1. Hf₀.₅Zr₀.₅O₂ + 12.5 at.% Sc (cation basis), orthorhombic Pbca, antipolar, with 3.12% of O sites empty to balance the dopant charge, εxx = εyy = 0% referred to the polar phase's (111) plane, this phase's own lowest-energy orientation, one SQS realization, Hf₁₄Zr₁₄Sc₄O₆₂: DFT (r2SCAN) (remark: not checked against measurements) shortest edge of the pseudocubic cell 5.033 Å, middle edge of the pseudocubic cell 5.103 Å, longest edge of the pseudocubic cell 5.226 Å